Simulation summary

When Cu3AgO2 (R-3m) is calculated with PBEsol, the Θ_D (elastic) is 178.9 K.